Simulation summary

GeH2K3NO3 (space group P-1, #2), neutral missing nitrogen atom, 40-atom cell by PBEsol -> net spin moment of the cell 0.926 μB, largest spin moment on one atom 0.030 μB
Cs2Mn3Te4 (space group Ibam, #72), neutral missing cesium atom, 36-atom cell by AM05 (remark: not the ground state) -> net spin moment of the cell 59 μB, largest spin moment on one atom 4.634 μB
NaVO2F2 (space group P21), Pb substituting for Na, 1 in 4 by r2SCAN -> net spin moment of the cell 1 μB, largest spin moment on one atom 0.350 μB
HTaTe2 (space group R3m, #160), neutral missing hydrogen atom, 28-atom cell by rVV10 (remark: doubtful: the moment doesn't fit the electron count, so bands are partly filled on this k-mesh) -> net spin moment of the cell 0.852 μB, largest spin moment on one atom 0.094 μB
chalcopyrite-type CuN2P, palladium substitutional on copper, 1 in 16 by LDA -> net spin moment of the cell 0.998 μB, largest spin moment on one atom 0.526 μB
CaMnCl6 (space group C2), neutral Cl vacancy (site 2 of 3), 32-atom cell by r2SCAN -> net spin moment of the cell 13 μB, largest spin moment on one atom 3.663 μB
indium antimonide, strontium substitutional on indium, 1 in 16 by optB86b-vdW (remark: doubtful) -> net spin moment of the cell 0.498 μB, largest spin moment on one atom 0.023 μB
MnTe4Ti (space group P-3m1, #164), tin substitutional on titanium, 1 in 4 by rVV10 (remark: doubtful) -> net spin moment of the cell 12.01 μB
Ba4CaF10 (space group I4/m, #87), neutral missing barium atom, 30-atom cell by r2SCAN+D3(BJ)-ATM -> net spin moment of the cell 2 μB, largest spin moment on one atom 0.506 μB
Cd7Se6Te (space group I-4m2), As substituting for Se (site 2 of 3), 1 in 12 by LDA (remark: doubtful) -> net spin moment of the cell 0.391 μB, largest spin moment on one atom 0.088 μB
sodalite-type Mg4N12P6S, silver substitutional on magnesium, 25% Ag by r2SCAN -> net spin moment of the cell 0.997 μB, largest spin moment on one atom 0.272 μB
Cd3Hg3MgS7 (space group P1, #1), copper substitutional on cadmium (site 1 of 3), 1 in 6 by r2SCAN (remark: doubtful: the moment doesn't fit the electron count, so bands are partly filled on this k-mesh) -> net spin moment of the cell 0.588 μB, largest spin moment on one atom 0.227 μB
CsRb4I5 (space group Immm), Se substituting for I (site 1 of 3), 1 in 15 by PBEsol -> net spin moment of the cell 1 μB
BaMnCO3F2 (space group P63/m), Cl substituting for O, 1 in 18 by PBEsol -> net spin moment of the cell 29 μB, largest spin moment on one atom 4.206 μB
As4Ba3Si2 (space group C2/c, #15), lead substitutional on arsenic (next to 2 Si), 1 in 16 by MVS -> net spin moment of the cell 1.083 μB, largest spin moment on one atom 0.314 μB
AlGa7Se5Te3 (space group P3m1, #156), chlorine substitutional on selenium (site 4 of 5), 6.67% Cl by LDA (remark: doubtful) -> net spin moment of the cell 0.003 μB, largest spin moment on one atom 0.000 μB
Mo2SSeTe2 (space group P1, #1), phosphorus substitutional on selenium, 1 in 6 by rVV10 (remark: doubtful) -> net spin moment of the cell 0.407 μB, largest spin moment on one atom 0.037 μB
beta-Zn2V2O7 (space group C2/m), Co substituting for V, 16.7% Co by PBEsol+SOC -> net spin moment of the cell 3.973 μB, largest spin moment on one atom 2.292 μB, largest orbital moment on one atom, in size 0.034 μB
KLi2RbSe2 (space group P4mm, #99), arsenic substitutional on selenium (site 2 of 2), 1 in 8 by HSE12 -> net spin moment of the cell 1 μB, largest spin moment on one atom 0.458 μB
Cd5STe5Zn (space group Pmm2, #25), neutral cadmium self-interstitial, 24-atom cell by r2SCAN+rVV10 (remark: doubtful) -> net spin moment of the cell 0.083 μB
manganese selenide (space group P4/nmm, #129), bismuth substitutional on selenium, 1 in 16 by SOGGA (remark: doubtful) -> net spin moment of the cell 0.341 μB, largest spin moment on one atom 3.852 μB
ZnTiF6 (space group Fm-3m), neutral Ti-on-Zn antisite, 32-atom cell by r2SCAN -> net spin moment of the cell 2 μB, largest spin moment on one atom 0.890 μB
rocksalt yttrium nitride, silicon substitutional on nitrogen, 1 in 27 by r2SCAN+D3(BJ) (remark: doubtful: the moment doesn't fit the electron count, so bands are partly filled on this k-mesh) -> net spin moment of the cell 0.778 μB, largest spin moment on one atom 0.258 μB
FeHg3Se9Zn5 (space group Cm, #8), close pair by MS-PBEl -> net spin moment of the cell 8 μB, largest spin moment on one atom 3.435 μB
FeNaO8Se2 (space group C2/m, #12), chlorine substitutional on oxygen (site 3 of 3), 1 in 24 by HLE16 -> net spin moment of the cell 14 μB, largest spin moment on one atom 3.951 μB
LiNbO3-type MgTiO3 (space group R3c), Bi substituting for Ti, 1 in 8 by r2SCAN -> net spin moment of the cell 0.999 μB, largest spin moment on one atom 0.165 μB
strontium orthostannate (space group P42/ncm, #138), arsenic substitutional on tin, 1 in 4 by r2SCAN+rVV10 (remark: doubtful) -> net spin moment of the cell 0.111 μB, largest spin moment on one atom 0.023 μB
Ga3InS4 (space group R3m, #160), neutral missing indium atom, 32-atom cell by LDA (remark: doubtful: the moment doesn't fit the electron count, so bands are partly filled on this k-mesh) -> net spin moment of the cell 0.778 μB, largest spin moment on one atom 0.160 μB
BaLiP (space group P63/mmc, #194), neutral interstitial fluorine atom, 24-atom cell by PBEsol (remark: doubtful: the moment doesn't fit the electron count, so bands are partly filled on this k-mesh) -> net spin moment of the cell 0.764 μB, largest spin moment on one atom 0.090 μB
silver dichromate (space group C2/m, #12), cobalt substitutional on silver, 1 in 6 by PBEsol -> net spin moment of the cell 2 μB, largest spin moment on one atom 1.762 μB
Ba2O6SnTi (space group Fm-3m, #225), neutral titanium self-interstitial, 40-atom cell by r2SCAN -> net spin moment of the cell 2 μB
Al3As2Sb (space group Pm), neutral As vacancy (site 3 of 4), 48-atom cell by mTASK -> net spin moment of the cell 0.992 μB, largest spin moment on one atom 0.156 μB